First-principles data

monoclinic Sr₃Cu₂Si₂ [#12]
functional: r2SCAN meta-GGA
unscreened plasma energy of free electrons: 2.68 eV
least unscreened plasma energy over polarisations: 1.67 eV
lowest plasmon: 11.77 eV
sunlight absorbed by an opaque piece: 52 %
daylight through a 10 nm film: 30 %
width of hyperbolic range: 0.00 eV

orthorhombic MgGeO₃ [#61]
functional: r2SCAN meta-GGA
electron density of states mass: 0.40 m_e
effective density of conduction states at 300 K: 6.3e+18 per cm³
distance to the next conduction band: 0.36 eV
hole mass: 12 m_e
hole density of states mass: 8.7 m_e
effective density of valence states at 300 K: 6.5e+20 per cm³

orthorhombic La₂CuSi [#38]
functional: r2SCAN meta-GGA
electrons per atom (filled shells, La 5d): 2.2
band centre from the Fermi level (filled shells, La 5d): -1.66 eV
electrons per atom (filled shells, La 4f): 0.1
band centre from the Fermi level (filled shells, La 4f): -1.30 eV
electrons per atom (filled shells, Cu 3d): 9.7
band centre from the Fermi level (filled shells, Cu 3d): -3.25 eV

TbS [Fm-3m]
functional: r2SCAN meta-GGA
mean Bader charge (Tb): 1.64 e
mean Bader charge (S): -1.64 e

monoclinic Pd₈In₂Bi [#12]
functional: r2SCAN meta-GGA
electrons per atom (filled shells, Bi 6s): 1.7
band centre from the Fermi level (filled shells, Bi 6s): -11.43 eV
electrons per atom (filled shells, Bi 6p): 3.0
band centre from the Fermi level (filled shells, Bi 6p): -4.25 eV

MnC6H2O4N2·2H2O [P-1]
functional: HSE06 hybrid DFT
computed band gap: 2.30 eV

orthorhombic YMoC₂ [#62]
functional: r2SCAN meta-GGA
shear modulus: 111 GPa
Young's modulus: 283 GPa
Poisson ratio: 0.27
density: 6.66 g/cm³
hydrostatic bulk modulus: 204 GPa
universal anisotropy index: 0.12

trigonal MgAl₂Si₂ [#164]
functional: r2SCAN meta-GGA
energy of formation: -0.02 eV/atom

HfAg2Zn3 [P4/mmm]
functional: r2SCAN meta-GGA
plasma frequency: 5.64 eV
rms Fermi velocity: 7.40 ×10⁵ m/s
resistivity times mean free path: 12.1 ×10⁻¹⁶ Ω m²
lowest plasma frequency: 4.27 eV
highest plasma frequency: 6.21 eV
resistivity times mean free path along best axis: 9.73 ×10⁻¹⁶ Ω m²

trigonal LiVMoF₆ [#163]
functional: r2SCAN+U
computed least direct gap: 2.79 eV

rhombohedral LaNi₂Cu [#166]
functional: r2SCAN meta-GGA
quadrupole coupling size (Ni): 27.1 MHz
highest NQR line (Ni): 13.6 MHz
field gradient Vzz (Cu): 6.23 ×10²¹ V/m²
field gradient's asymmetry (Cu): 0.00
quadrupole coupling size (Cu): 33.1 MHz
highest NQR line (Cu): 16.6 MHz

Pt2SnBi2 [P21/m]
functional: r2SCAN+rVV10
permittivity at 633 nm (ε1): -6.7
permittivity at 633 nm (ε2): 24

Ti4C2ON [R-3m]
functional: r2SCAN meta-GGA
resistivity times mean free path along worst axis: 14.8 ×10⁻¹⁶ Ω m²

spinel CdIn₂O₄ [#227]
functional: r2SCAN shifted to the HSE06 gap
direct absorption at 589 nm: 0.00 per μm
efficiency of an ideal solar cell 0.5 μm thick by direct absorption: 5.4 %

K2RuBr2F4 [C2/m]
functional: r2SCAN meta-GGA
effective density of valence states at 300 K: 1e+20 per cm³
distance to the next valence band of its spin: 1.62 eV
distance to the valence top of the other spin: 0.55 eV

EuCrO4 [I41/amd]
functional: r2SCAN meta-GGA
interband ε2 (0.5 eV): 11
interband ε2 (0.75 eV): 7.2
interband ε2 (1 eV): 2.4
interband ε2 (1.25 eV): 0.87
interband ε2 (1.5 eV): 0.29
interband ε2 (2 eV): 0.63

monoclinic Mg₄Ag₃Au₂ [#12]
functional: r2SCAN meta-GGA
width of hyperbolic range: 0.00 eV
mean interband ε2 from 800 to 2500 nm: 30

monoclinic Ca₂Pt₂In₃Sn [#8]
functional: r2SCAN meta-GGA
interband ε2 (0.5 eV): 43
interband ε2 (0.75 eV): 29
interband ε2 (1 eV): 29
interband ε2 (1.25 eV): 21
interband ε2 (1.5 eV): 20
interband ε2 (2 eV): 16

tetragonal Ca₂MgAu₄Zn₃ [#115]
functional: r2SCAN meta-GGA
shear modulus: 12.5 GPa
Young's modulus: 35.4 GPa
Poisson ratio: 0.42
density: 8.80 g/cm³
hydrostatic bulk modulus: 67.5 GPa
universal anisotropy index: 1.7

monoclinic Ti₄NbN₅ [#12]
functional: r2SCAN meta-GGA
plasma frequency: 6.60 eV
rms Fermi velocity: 6.29 ×10⁵ m/s
resistivity times mean free path: 7.54 ×10⁻¹⁶ Ω m²
lowest plasma frequency: 5.98 eV
highest plasma frequency: 6.88 eV
resistivity times mean free path along best axis: 6.96 ×10⁻¹⁶ Ω m²

LiMgInF6 [P42nm]
functional: r2SCAN meta-GGA
field gradient Vzz (Li): -0.046 ×10²¹ V/m²
field gradient's asymmetry (Li): 0.31
quadrupole coupling size (Li): 0.044 MHz
highest NQR line (Li): 0.022 MHz
field gradient Vzz (Mg): 0.61 ×10²¹ V/m²
field gradient's asymmetry (Mg): 0.40

triclinic NbHBr₆ [#2]
functional: r2SCAN+rVV10
hole mass (at 21° from the normal to the ac plane): 1.5 m_e
hole mass (at 11° from [11−1]): 2.2 m_e
hole mass (at 23° from a): 12 m_e

orthorhombic Ga₂SeS₂ [#44]
functional: r2SCAN meta-GGA
elastic constant (C11): 116 GPa
elastic constant (C12): 4.0 GPa
elastic constant (C13): 21.0 GPa
elastic constant (C22): 68.4 GPa
elastic constant (C23): 23.5 GPa
elastic constant (C33): 51.5 GPa

tetragonal NaAmNb₄O₁₂ [#139]
functional: r2SCAN meta-GGA
other spins edge below the valence band top: 1.11 eV
other spins edge above the conduction band bottom: 0.37 eV